DFT results

[HSE06 on r2SCAN geometries] amorphous InGaZnO4 with a low mass density of 5.24 g cm⁻³, In atom (neighbours O at 2.11, 2.13, 2.14, 2.17, 2.24 and 2.26 Å; nearest metal In at 2.98 Å; 3.39 Å from the defect) at interstitial H (charge 0; as H on metal; nearest metals Zn at 1.7 Å, Zn at 2.3 Å, Zn at 2.9 Å, Ga at 3.1 Å and In at 3.4 Å) (remark: a learned potential made the glass; this method's Ga and In couplings were 30 to 70% too small in two measured radicals; the isotropic part lacks core polarization; this form is never the stable one in HSE06): ¹¹⁵In isotropic hyperfine coupling constant = -22.6 MHz, smallest-magnitude principal value of the ¹¹⁵In hyperfine tensor = -22.1 MHz, ¹¹⁵In hyperfine coupling tensor principal component (intermediate in magnitude) = -22.7 MHz, principal value of A(¹¹⁵In) with the largest magnitude = -22.9 MHz